Calculated properties

Calculations on In8S6SeTe [Cm] with PBE yield a unit-cell parameter a of 10.06 Å, a lattice parameter b of 8.167 Å and a c lattice constant of 11.86 Å.